Q: What does HSE06 hybrid DFT give for a Si vacancy near the SiO2/Si(110) interface (Δz = 6.7 Å into Si from interface 1, site with coordination 4 (all Si)) (remark: one site in one model; a nearby site is lower; a lower state of another sort isn't counted; this method missed its lab check; includes rebonding)?
A: The optical (vertical) transition level ε_opt(-1→-2) above the valence band edge of Si is 1.38 eV, the E(q = -2, geometry of q = -1) − E(q = -2, relaxed geometry) is 0.46 eV, the optical (vertical) transition level ε_opt(-2→-1) above the valence band edge of Si is 0.76 eV, the E(q = -1, geometry of q = -2) − E(q = -1, relaxed geometry) is 0.16 eV and the total mass-weighted displacement, -1/-2 is 7.4 amu^½ Å.